tetragonal polymorph of ZrO₂ (P42/nmc) with cerium replacing 6.25% of the host cations, in-plane cell vectors of the polar phase's (001) plane scaled by -3% biaxial strain, own orientation of lowest energy, one special quasi-random Zr₃₀Ce₂O₆₄ cell
functional: PBEsol
remark: the same calculation in r2SCAN+rVV10 missed its lab check
energy relative to the polar Pca21 film: -23.9 meV per formula unit

Mg-substituted polar orthorhombic Hf₀.₅Zr₀.₅O₂ with Mg on 3.12% of cation sites and 1.56% of the O sites vacant to compensate it, in-plane cell vectors of the polar phase's (111) plane scaled by +1% biaxial strain, own orientation of lowest energy, one special quasi-random Zr₁₆Hf₁₅MgO₆₃ cell
functional: PBEsol
remark: not checked against measurements
energy relative to the polar Pca21 film: 0.0 meV per formula unit

Y-substituted polar orthorhombic ZrO₂ with Y on 6.25% of cation sites and 1.56% of the O sites vacant to compensate it, in-plane cell vectors of the polar phase's (001) plane scaled by +1% biaxial strain, own orientation of lowest energy, one special quasi-random Zr₃₀Y₂O₆₃ cell
functional: LDA
remark: not checked against measurements
energy relative to the polar Pca21 film: -4.9 meV per formula unit

tetragonal polymorph of Hf₀.₅Zr₀.₅O₂ (P42/nmc) with titanium replacing 6.25% of the host cations, in-plane cell vectors of the polar phase's (111) plane scaled by +2% biaxial strain, own orientation of lowest energy, one special quasi-random Hf₁₅Zr₁₅Ti₂O₆₄ cell
functional: r2SCAN
remark: the same calculation in r2SCAN+rVV10 missed its lab check; the tetragonal cell is distorted, and is tetragonal only on average
energy relative to the polar Pca21 film: 15.6 meV per formula unit

antipolar Pbca phase of HfO₂, polar-phase (101) in-plane lattice, ε∥ = -1%, this phase in its lowest-energy epitaxial orientation
functional: r2SCAN+rVV10
remark: not checked against measurements
energy relative to the polar Pca21 film: -23.8 meV per formula unit

Sc-doped monoclinic Hf₀.₅Zr₀.₅O₂ (P21/c) with Sc on 6.25% of cation sites and charge-compensating vacancies on 1.56% of O sites, in-plane cell vectors of the polar phase's (001) plane scaled by -2% biaxial strain, own orientation of lowest energy, one special quasi-random Hf₁₅Zr₁₅Sc₂O₆₃ cell
functional: r2SCAN
remark: not checked against measurements
energy relative to the polar Pca21 film: -43.2 meV per formula unit

polar orthorhombic (Pca21) HfO2 with Ti on 6.25% of the cation sites, clamped to the polar phase's (111) plane at +2% biaxial strain, in its own lowest orientation, one quasi-random Hf30Ti2O64 cell
functional: r2SCAN+rVV10
remark: not checked against measurements
energy relative to the polar Pca21 film: 0.0 meV per formula unit

tetragonal (P42/nmc) ZrO2 with Sr on 3.12% of the cation sites and compensating vacancies on 1.56% of the O sites, clamped to the polar phase's (111) plane at +3% biaxial strain, in its own lowest orientation, one quasi-random Zr31SrO63 cell
functional: r2SCAN+rVV10
remark: this method missed its lab check; the tetragonal cell is distorted, and is tetragonal only on average
energy relative to the polar Pca21 film: -3.8 meV per formula unit

t-phase Hf₀.₅Zr₀.₅O₂ (space group P42/nmc), in-plane cell vectors of the polar phase's (001) plane scaled by -2% biaxial strain, own orientation of lowest energy, one special quasi-random Hf₁₆Zr₁₆O₆₄ cell
functional: r2SCAN+rVV10
remark: this method missed its lab check
energy relative to the polar Pca21 film: 46.1 meV per formula unit

charge-compensated Ba-doped tetragonal ZrO₂ (P42/nmc) with Ba on 3.12% of cation sites and vacancies on 1.56% of O sites, in-plane cell vectors of the polar phase's (111) plane scaled by 0% biaxial strain, own orientation of lowest energy, one special quasi-random Zr₃₁BaO₆₃ cell
functional: r2SCAN
remark: the same calculation in r2SCAN+rVV10 missed its lab check
energy relative to the polar Pca21 film: 28.3 meV per formula unit

Pbcn-phase HfO₂ with Ba substituting 3.12% of the cations, compensated by O vacancies at 1.56% of O sites, in-plane cell vectors of the polar phase's (001) plane scaled by 0% biaxial strain, own orientation of lowest energy, one special quasi-random Hf₃₁BaO₆₃ cell
functional: r2SCAN
remark: not checked against measurements
energy relative to the polar Pca21 film: 44.8 meV per formula unit

charge-compensated Sc-doped tetragonal HfO₂ (P42/nmc) with Sc on 6.25% of cation sites and vacancies on 1.56% of O sites, in-plane cell vectors of the polar phase's (001) plane scaled by -3% biaxial strain, own orientation of lowest energy, one special quasi-random Hf₃₀Sc₂O₆₃ cell
functional: HSE06 on r2SCAN+rVV10 geometries
remark: the same calculation in r2SCAN+rVV10 missed its lab check
energy relative to the polar Pca21 film: 14.5 meV per formula unit

Y-doped antipolar orthorhombic Pbca Hf₀.₅Zr₀.₅O₂ with 6.25% Y on the cation sites and 1.56% charge-compensating O vacancies on the O sites, in-plane cell vectors of the polar phase's (111) plane scaled by -3% biaxial strain, own orientation of lowest energy, one special quasi-random Hf₁₅Zr₁₅Y₂O₆₃ cell
functional: LDA
remark: not checked against measurements
energy relative to the polar Pca21 film: -11.1 meV per formula unit

Ti-doped m-ZrO₂ (P21/c), 6.25 cat% Ti, in-plane cell vectors of the polar phase's (111) plane scaled by +2% biaxial strain, own orientation of lowest energy, one special quasi-random Zr₃₀Ti₂O₆₄ cell
functional: LDA
remark: not checked against measurements
energy relative to the polar Pca21 film: -15.3 meV per formula unit

Sr-substituted polar orthorhombic HfO₂ with Sr on 3.12% of cation sites and 1.56% of the O sites vacant to compensate it, in-plane cell vectors of the polar phase's (001) plane scaled by -3% biaxial strain, own orientation of lowest energy, one special quasi-random Hf₃₁SrO₆₃ cell
functional: r2SCAN+rVV10
remark: not checked against measurements
energy relative to the polar Pca21 film: -63.5 meV per formula unit

monoclinic (P21/c) ZrO2 with Ca on 3.12% of the cation sites and compensating vacancies on 1.56% of the O sites, clamped to the polar phase's (001) plane at -3% biaxial strain, in its own lowest orientation, one quasi-random Zr31CaO63 cell
functional: r2SCAN
remark: not checked against measurements
energy relative to the polar Pca21 film: -32.6 meV per formula unit